Formula  Symmetry  Theory  Result
AgAuZn  No. 44  r²SCAN  unscreened free-carrier plasma energy ħω_p 8.75 eV; unscreened plasma energy (minimum over polarisation directions) 8.20 eV; localized surface plasmon resonance quality factor −ε$_1$/ε$_2$ at 633 nm 3.2; α$_s$ (opaque sample) 17 %; visible light transmission (VLT) through a 10 nm film 43 %; width of the hyperbolic region 0.00 eV
PtAuTe$_4$  No. 12  r²SCAN+rVV10  unscreened free-carrier plasma energy ħω_p 4.79 eV; unscreened plasma energy (minimum over polarisation directions) 3.45 eV; position of the lowest plasmon resonance 18.10 eV; localized surface plasmon resonance quality factor −ε$_1$/ε$_2$ at 633 nm 0.91; α$_s$ (opaque sample) 28 %; visible light transmission (VLT) through a 10 nm film 21 %
Ag$_6$Al$_5$  No. 2  r²SCAN  unscreened free-carrier plasma energy ħω_p 6.10 eV; unscreened plasma energy (minimum over polarisation directions) 5.26 eV; position of the lowest plasmon resonance 11.44 eV; localized surface plasmon resonance quality factor −ε$_1$/ε$_2$ at 633 nm 0.97; α$_s$ (opaque sample) 23 %; visible light transmission (VLT) through a 10 nm film 21 %
La$_3$Cu$_2$Zn$_2$P$_4$  No. 164  r²SCAN  unscreened free-carrier plasma energy ħω_p 2.98 eV; unscreened plasma energy (minimum over polarisation directions) 1.90 eV; position of the lowest plasmon resonance 0.86 eV; width Δ(ħω) of the transparency band above the plasmon 0.00 eV; α$_s$ (opaque sample) 59 %; visible light transmission (VLT) through a 10 nm film 36 %
La$_2$Ni$_4$PdGe$_3$  No. 115  r²SCAN  unscreened free-carrier plasma energy ħω_p 3.93 eV; unscreened plasma energy (minimum over polarisation directions) 2.38 eV; position of the lowest plasmon resonance 14.31 eV; localized surface plasmon resonance quality factor −ε$_1$/ε$_2$ at 633 nm 0.25; α$_s$ (opaque sample) 43 %; visible light transmission (VLT) through a 10 nm film 31 %
Ni5Al3Si2  Cmcm  r²SCAN  unscreened free-carrier plasma energy ħω_p 4.69 eV; unscreened plasma energy (minimum over polarisation directions) 3.04 eV; position of the lowest plasmon resonance 18.78 eV; localized surface plasmon resonance quality factor −ε$_1$/ε$_2$ at 633 nm 0.21; α$_s$ (opaque sample) 44 %; visible light transmission (VLT) through a 10 nm film 39 %
In$_4$Se$_3$S$_2$  No. 12  r²SCAN+rVV10  unscreened free-carrier plasma energy ħω_p 3.79 eV; unscreened plasma energy (minimum over polarisation directions) 2.45 eV; position of the lowest plasmon resonance 1.69 eV; width Δ(ħω) of the transparency band above the plasmon 0.37 eV; α$_s$ (opaque sample) 59 %; visible light transmission (VLT) through a 10 nm film 68 %
Hf$_2$Pd$_9$Ga  No. 123  r²SCAN  unscreened free-carrier plasma energy ħω_p 2.99 eV; unscreened plasma energy (minimum over polarisation directions) 2.75 eV; α$_s$ (opaque sample) 45 %; visible light transmission (VLT) through a 10 nm film 11 %; width of the hyperbolic region 0.00 eV; mean imaginary part of the interband dielectric function from 800 to 2500 nm 19
Pd6ZnBi  P4/mmm  r²SCAN  unscreened free-carrier plasma energy ħω_p 3.78 eV; unscreened plasma energy (minimum over polarisation directions) 3.63 eV; localized surface plasmon resonance quality factor −ε$_1$/ε$_2$ at 633 nm 0.21; α$_s$ (opaque sample) 36 %; visible light transmission (VLT) through a 10 nm film 15 %; width of the hyperbolic region 0.00 eV
Sr$_2$PdAu$_3$  No. 25  r²SCAN  unscreened free-carrier plasma energy ħω_p 4.56 eV; unscreened plasma energy (minimum over polarisation directions) 3.71 eV; position of the lowest plasmon resonance 6.87 eV; α$_s$ (opaque sample) 51 %; visible light transmission (VLT) through a 10 nm film 43 %; width of the hyperbolic region 0.00 eV
LaTh$_4$Se$_5$  No. 12  r²SCAN+rVV10  unscreened free-carrier plasma energy ħω_p 4.93 eV; unscreened plasma energy (minimum over polarisation directions) 4.84 eV; position of the lowest plasmon resonance 2.62 eV; width Δ(ħω) of the transparency band above the plasmon 0.00 eV; localized surface plasmon resonance quality factor −ε$_1$/ε$_2$ at 633 nm 1.7; α$_s$ (opaque sample) 33 %
Sc$_2$Zn$_{16}$Ga  No. 160  r²SCAN  unscreened free-carrier plasma energy ħω_p 4.20 eV; unscreened plasma energy (minimum over polarisation directions) 4.03 eV; position of the lowest plasmon resonance 12.85 eV; α$_s$ (opaque sample) 36 %; visible light transmission (VLT) through a 10 nm film 13 %; width of the hyperbolic region 0.00 eV
Pt$_6$SnSb  No. 123  r²SCAN  unscreened free-carrier plasma energy ħω_p 3.02 eV; unscreened plasma energy (minimum over polarisation directions) 2.57 eV; position of the lowest plasmon resonance 22.23 eV; α$_s$ (opaque sample) 46 %; visible light transmission (VLT) through a 10 nm film 10 %; width of the hyperbolic region 0.00 eV
Sr2NiCu3Sb4  P-4m2  r²SCAN  unscreened free-carrier plasma energy ħω_p 4.30 eV; unscreened plasma energy (minimum over polarisation directions) 2.79 eV; position of the lowest plasmon resonance 13.60 eV; α$_s$ (opaque sample) 44 %; visible light transmission (VLT) through a 10 nm film 40 %; width of the hyperbolic region 0.27 eV
TiNiIr  No. 194  r²SCAN  unscreened free-carrier plasma energy ħω_p 4.24 eV; unscreened plasma energy (minimum over polarisation directions) 3.99 eV; position of the lowest plasmon resonance 8.10 eV; α$_s$ (opaque sample) 43 %; visible light transmission (VLT) through a 10 nm film 15 %; width of the hyperbolic region 0.00 eV
Y2Pt4Zn5  Fmmm  r²SCAN  unscreened free-carrier plasma energy ħω_p 3.20 eV; unscreened plasma energy (minimum over polarisation directions) 2.25 eV; position of the lowest plasmon resonance 12.49 eV; localized surface plasmon resonance quality factor −ε$_1$/ε$_2$ at 633 nm 0.33; α$_s$ (opaque sample) 41 %; visible light transmission (VLT) through a 10 nm film 33 %
Sr2MgPd4Bi3  P-4m2  r²SCAN+rVV10  unscreened free-carrier plasma energy ħω_p 3.88 eV; unscreened plasma energy (minimum over polarisation directions) 2.94 eV; position of the lowest plasmon resonance 11.19 eV; localized surface plasmon resonance quality factor −ε$_1$/ε$_2$ at 633 nm 0.47; α$_s$ (opaque sample) 44 %; visible light transmission (VLT) through a 10 nm film 44 %
Co$_2$PtSe$_6$  No. 12  r²SCAN+rVV10  unscreened free-carrier plasma energy ħω_p 2.57 eV; unscreened plasma energy (minimum over polarisation directions) 1.39 eV; position of the lowest plasmon resonance 21.06 eV; α$_s$ (opaque sample) 54 %; visible light transmission (VLT) through a 10 nm film 27 %; width of the hyperbolic region 0.00 eV
MnPd3  Fm-3m  r²SCAN  unscreened free-carrier plasma energy ħω_p 3.08 eV; position of the lowest plasmon resonance 7.86 eV; localized surface plasmon resonance quality factor −ε$_1$/ε$_2$ at 633 nm 0.20; α$_s$ (opaque sample) 37 %; visible light transmission (VLT) through a 10 nm film 20 %; mean imaginary part of the interband dielectric function from 800 to 2500 nm 45
YAgAu$_2$Al$_2$  No. 164  r²SCAN  unscreened free-carrier plasma energy ħω_p 5.77 eV; unscreened plasma energy (minimum over polarisation directions) 4.72 eV; position of the lowest plasmon resonance 12.66 eV; localized surface plasmon resonance quality factor −ε$_1$/ε$_2$ at 633 nm 0.77; α$_s$ (opaque sample) 33 %; visible light transmission (VLT) through a 10 nm film 37 %
NiFe(BO$_3$)$_2$  No. 148  r²SCAN+U  unscreened free-carrier plasma energy ħω_p 2.04 eV; unscreened plasma energy (minimum over polarisation directions) 1.77 eV; α$_s$ (opaque sample) 79 %; visible light transmission (VLT) through a 10 nm film 85 %; width of the hyperbolic region 0.00 eV; mean imaginary part of the interband dielectric function from 800 to 2500 nm 4.6
Zr4AuC2As  P-6m2  r²SCAN  unscreened free-carrier plasma energy ħω_p 3.13 eV; unscreened plasma energy (minimum over polarisation directions) 1.51 eV; position of the lowest plasmon resonance 17.04 eV; α$_s$ (opaque sample) 47 %; visible light transmission (VLT) through a 10 nm film 38 %; width of the hyperbolic region 0.00 eV
double perovskite Sr$_2$MgReO$_6$  -  r²SCAN  unscreened free-carrier plasma energy ħω_p 1.76 eV; position of the lowest plasmon resonance 1.00 eV; width Δ(ħω) of the transparency band above the plasmon 2.10 eV; α$_s$ (opaque sample) 80 %; visible light transmission (VLT) through a 10 nm film 95 %; width of the hyperbolic region 0.00 eV
YCu6Zn6  Immm  r²SCAN  unscreened free-carrier plasma energy ħω_p 4.72 eV; unscreened plasma energy (minimum over polarisation directions) 4.56 eV; position of the lowest plasmon resonance 13.01 eV; localized surface plasmon resonance quality factor −ε$_1$/ε$_2$ at 633 nm 1.2; α$_s$ (opaque sample) 24 %; visible light transmission (VLT) through a 10 nm film 32 %